Calculated properties

compound; space group; system; theory; computed min. direct gap [eV]
triclinic C10H8Br2F2N2Ni; P-1; at p = 0.5 GPa; HSEsol; 3.562